Computed values

According to GAM, Ca2Co4Ge3P in P4mm has a DOS near E_F (about ±0.4 eV) of 0.603 states/eV per atom, a near-E_F spin polarization of 6.92 % and a highest spin moment of any atom of 0.525 Bohr magnetons.

According to PBEsol, Hf_Ta in TaCo2 in No. 227 (1 out of 8) has a DOS near E_F (about ±0.4 eV) of 1.365 states/eV per atom, a near-E_F spin polarization of -12.87 % and a highest spin moment of any atom of 0.369 Bohr magnetons.